Calculated properties

## non-crystalline Ga-Zn oxide of metal composition Ga:Zn = 1:5, Zn atom (bonded to 3 O; to 4 O without the defect; 2.33 Å from the defect) at an O vacancy (charge +2; the missing O was bonded to 2 Ga and 1 Zn; nearest metals Zn at 2.3 Å, Ga at 2.9 Å, Ga at 2.9 Å, Zn at 3.0 Å and Zn at 3.2 Å)
r²SCAN results
remark: not checked against measurements; a learned potential made the glass; includes a lasting rearrangement of the glass; without the cell's charged background, about 0.2 eV higher per unit of positive charge; with the core hole its sign may differ
ΔEB(Zn 1s, initial state) with respect to the pristine-film Zn average: 0.93 eV
initial-state Zn 1s core-level binding energy shift relative to the same atom in the defect-free structure: 0.73 eV

## non-crystalline In-Zn oxide of metal composition In:Zn = 1:3, Zn atom (bonded to 5 O; 3.68 Å from the defect) at an O vacancy with one H 2.4 Å away (charge -1; as H on metal; the missing O was bonded to 1 In and 3 Zn; the metals nearest to the vacant site are In at 1.7 Å, Zn at 1.8 Å, Zn at 2.0 Å, Zn at 2.3 Å and In at 3.3 Å)
r²SCAN results
remark: not checked against measurements; a learned potential made the glass; it may ionize in a larger cell; metals trap two of the electrons, and in HSE06 such forms are almost never as stable as charge +1; without the cell's charged background, about 0.2 eV higher per unit of positive charge; with the core hole its sign may differ
ΔEB(Zn 1s, initial state) with respect to the pristine-film Zn average: -0.25 eV
initial-state Zn 1s core-level binding energy shift relative to the same atom in the defect-free structure: -0.11 eV

## non-crystalline In-Zn oxide of metal composition In:Zn = 1:5, Zn atom (bonded to 4 O; 3.56 Å from the defect) at an O vacancy holding one H (charge +1; as H on metal; the missing O was bonded to 2 In and 2 Zn; nearest metals Zn at 1.9 Å, In at 2.2 Å, In at 2.4 Å, Zn at 2.7 Å and Zn at 3.6 Å)
r²SCAN results
remark: not checked against measurements; a learned potential made the glass; without the cell's charged background, about 0.2 eV higher per unit of positive charge; with the core hole its sign may differ
ΔEB(Zn 1s, initial state) with respect to the pristine-film Zn average: -0.05 eV
initial-state Zn 1s core-level binding energy shift relative to the same atom in the defect-free structure: 0.11 eV

## amorphous mixed oxide of indium, gallium and zinc in the atomic proportions 1:1:2, Zn atom (bonded to 4 O; 3.57 Å from the defect) at an O vacancy holding one H (charge -1; as H on metal; the missing O was bonded to 1 In, 1 Ga and 2 Zn; nearest metals In at 1.6 Å, Ga at 1.6 Å, Zn at 2.5 Å, Ga at 2.9 Å and Zn at 2.9 Å)
r²SCAN results
remark: not checked against measurements; a learned potential made the glass; metals trap two of the electrons, and in HSE06 such forms are almost never as stable as charge +1; without the cell's charged background, about 0.2 eV higher per unit of positive charge; with the core hole its sign may differ
ΔEB(Zn 1s, initial state) with respect to the pristine-film Zn average: -0.35 eV
initial-state Zn 1s core-level binding energy shift relative to the same atom in the defect-free structure: 0.20 eV

## amorphous mixed oxide of indium, gallium and zinc in the atomic proportions 3:1:1, Zn atom (bonded to 4 O; 2.51 Å from the defect) at interstitial H (charge -1; as a hydroxyl; nearest metals Zn at 2.5 Å, In at 2.6 Å, In at 2.6 Å, Ga at 2.6 Å and In at 2.9 Å)
r²SCAN results
remark: not checked against measurements; a learned potential made the glass; metals trap two of the electrons, and in HSE06 such forms are almost never as stable as charge +1; includes a lasting rearrangement of the glass; without the cell's charged background, about 0.2 eV higher per unit of positive charge; with the core hole its sign may differ
ΔEB(Zn 1s, initial state) with respect to the pristine-film Zn average: -0.23 eV
initial-state Zn 1s core-level binding energy shift relative to the same atom in the defect-free structure: 0.27 eV

## non-crystalline Ga-Zn oxide of metal composition Ga:Zn = 1:1, Zn atom (bonded to 4 O; 3.85 Å from the defect) at an O vacancy holding two H (charge +2; as one H on metal and a hydroxyl; the missing O was bonded to 2 Ga and 1 Zn; nearest metals Ga at 1.9 Å, Ga at 1.9 Å, Ga at 3.5 Å, Zn at 3.8 Å and Ga at 3.8 Å)
r²SCAN results
remark: not checked against measurements; a learned potential made the glass; includes a lasting rearrangement of the glass; without the cell's charged background, about 0.2 eV higher per unit of positive charge; with the core hole its sign may differ
ΔEB(Zn 1s, initial state) with respect to the pristine-film Zn average: 0.48 eV
initial-state Zn 1s core-level binding energy shift relative to the same atom in the defect-free structure: -0.01 eV

## non-crystalline In-Zn oxide of metal composition In:Zn = 1:1, Zn atom (bonded to 4 O; 3.46 Å from the defect) at interstitial H (charge -1; as H on metal; nearest metals Zn at 1.7 Å, Zn at 1.7 Å, Zn at 2.1 Å, In at 3.4 Å and Zn at 3.5 Å)
r²SCAN results
remark: not checked against measurements; a learned potential made the glass; usually not the lowest form at this charge; includes a lasting rearrangement of the glass; without the cell's charged background, about 0.2 eV higher per unit of positive charge; with the core hole its sign may differ
ΔEB(Zn 1s, initial state) with respect to the pristine-film Zn average: 0.06 eV
initial-state Zn 1s core-level binding energy shift relative to the same atom in the defect-free structure: 0.08 eV

## amorphous In-Ga-Zn oxide (In:Ga:Zn = 1:1:4), Zn atom (bonded to 5 O; to 4 O without the defect; 3.95 Å from the defect) at interstitial H (charge -1; as H on metal; nearest metals Zn at 1.6 Å, Zn at 1.8 Å, Zn at 2.7 Å, Zn at 3.0 Å and Ga at 3.1 Å)
r²SCAN results
remark: not checked against measurements; a learned potential made the glass; usually not the lowest form at this charge; without the cell's charged background, about 0.2 eV higher per unit of positive charge; with the core hole its sign may differ
ΔEB(Zn 1s, initial state) with respect to the pristine-film Zn average: -0.41 eV
initial-state Zn 1s core-level binding energy shift relative to the same atom in the defect-free structure: -0.42 eV

## non-crystalline Ga-Zn oxide of metal composition Ga:Zn = 1:2, Zn atom (neighbours O at 1.89, 1.97, 2.01 and 2.02 Å; nearest metal Zn at 2.80 Å; 3.1 Å from the defect) at interstitial H (charge +1; as a hydroxyl; nearest metals Ga at 2.4 Å, Zn at 2.4 Å, Zn at 2.5 Å, Zn at 2.9 Å and Zn at 3.0 Å)
r²SCAN results
remark: not checked against measurements; a learned potential made the glass; includes a lasting rearrangement of the glass; without the cell's charged background, about 0.2 eV higher per unit of positive charge; with the core hole its sign may differ
ΔEB(Zn 1s, initial state) with respect to the pristine-film Zn average: 0.14 eV
initial-state Zn 1s core-level binding energy shift relative to the same atom in the defect-free structure: 0.31 eV

## amorphous mixed oxide of indium, gallium and zinc in the atomic proportions 3:2:1, Zn atom (bonded to 4 O; to 5 O without the defect; 2.29 Å from the defect) at an O vacancy (charge +2; the missing O was bonded to 1 In, 1 Ga and 2 Zn; nearest metals In at 2.2 Å, Zn at 2.3 Å, Ga at 2.5 Å, Zn at 2.6 Å and In at 3.6 Å)
r²SCAN results
remark: not checked against measurements; a learned potential made the glass; includes a lasting rearrangement of the glass; without the cell's charged background, about 0.2 eV higher per unit of positive charge; with the core hole its sign may differ
ΔEB(Zn 1s, initial state) with respect to the pristine-film Zn average: 0.49 eV
initial-state Zn 1s core-level binding energy shift relative to the same atom in the defect-free structure: 0.58 eV

## amorphous mixed oxide of indium, gallium and zinc in the atomic proportions 1:3:6, Zn atom (bonded to 5 O; 3.48 Å from the defect) at interstitial H (charge +1; as a hydroxyl; nearest metals Ga at 2.5 Å, Zn at 2.6 Å, In at 3.0 Å, Zn at 3.0 Å and Zn at 3.1 Å)
r²SCAN results
remark: not checked against measurements; a learned potential made the glass; without the cell's charged background, about 0.2 eV higher per unit of positive charge; with the core hole its sign may differ
ΔEB(Zn 1s, initial state) with respect to the pristine-film Zn average: -0.36 eV
initial-state Zn 1s core-level binding energy shift relative to the same atom in the defect-free structure: 0.04 eV

## amorphous In-Zn oxide (In:Zn = 1:2), Zn atom (bonded to 4 O; 3.59 Å from the defect) at an O vacancy (charge +2; the missing O was bonded to 1 In and 3 Zn; nearest metals Zn at 2.5 Å, In at 2.8 Å, Zn at 2.9 Å, Zn at 3.0 Å and Zn at 3.1 Å)
r²SCAN results
remark: not checked against measurements; a learned potential made the glass; without the cell's charged background, about 0.2 eV higher per unit of positive charge; with the core hole its sign may differ
ΔEB(Zn 1s, initial state) with respect to the pristine-film Zn average: 0.06 eV
initial-state Zn 1s core-level binding energy shift relative to the same atom in the defect-free structure: -0.03 eV

## amorphous mixed oxide of indium, gallium and zinc in the atomic proportions 2:1:2, Zn atom (neighbours O at 1.90, 1.95, 2.00 and 2.02 Å; nearest metal Zn at 3.06 Å; 2.7 Å from the defect) at an O vacancy (charge +2; the missing O was bonded to 1 In, 1 Ga and 1 Zn; nearest metals Zn at 2.7 Å, Zn at 2.7 Å, Ga at 2.8 Å, In at 3.1 Å and Ga at 3.6 Å)
r²SCAN results
remark: not checked against measurements; a learned potential made the glass; includes a lasting rearrangement of the glass; without the cell's charged background, about 0.2 eV higher per unit of positive charge; with the core hole its sign may differ
ΔEB(Zn 1s, initial state) with respect to the pristine-film Zn average: 0.06 eV
initial-state Zn 1s core-level binding energy shift relative to the same atom in the defect-free structure: -0.68 eV

## amorphous mixed oxide of indium, gallium and zinc in the atomic proportions 1:2:1, Zn atom (bonded to 4 O; 3.88 Å from the defect) at an O vacancy (charge 0; the missing O was bonded to 2 Ga and 2 Zn; nearest metals Ga at 1.3 Å, Zn at 1.8 Å, Zn at 2.0 Å, Ga at 2.4 Å and Ga at 3.2 Å)
r²SCAN results
remark: not checked against measurements; a learned potential made the glass; includes a lasting rearrangement of the glass; with the core hole its sign may differ
ΔEB(Zn 1s, initial state) with respect to the pristine-film Zn average: 0.21 eV
initial-state Zn 1s core-level binding energy shift relative to the same atom in the defect-free structure: -0.01 eV

## amorphous In-Ga-Zn oxide (In:Ga:Zn = 5:1:6), Zn atom (bonded to 4 O; 2.80 Å from the defect) at interstitial H (charge +1; as a hydroxyl; nearest metals Zn at 2.5 Å, Zn at 2.5 Å, Zn at 2.5 Å, Zn at 2.6 Å and Zn at 2.8 Å)
r²SCAN results
remark: not checked against measurements; a learned potential made the glass; includes a lasting rearrangement of the glass; without the cell's charged background, about 0.2 eV higher per unit of positive charge; with the core hole its sign may differ
ΔEB(Zn 1s, initial state) with respect to the pristine-film Zn average: 0.17 eV
initial-state Zn 1s core-level binding energy shift relative to the same atom in the defect-free structure: -0.03 eV

## amorphous mixed oxide of indium, gallium and zinc in the atomic proportions 4:1:1, Zn atom (bonded to 4 O; 2.33 Å from the defect) at interstitial H (charge +1; as a hydroxyl; nearest metals Zn at 2.3 Å, Ga at 2.5 Å, In at 2.6 Å, In at 3.4 Å and In at 3.4 Å)
r²SCAN results
remark: not checked against measurements; a learned potential made the glass; includes a lasting rearrangement of the glass; without the cell's charged background, about 0.2 eV higher per unit of positive charge; with the core hole its sign may differ
ΔEB(Zn 1s, initial state) with respect to the pristine-film Zn average: -0.04 eV
initial-state Zn 1s core-level binding energy shift relative to the same atom in the defect-free structure: -0.17 eV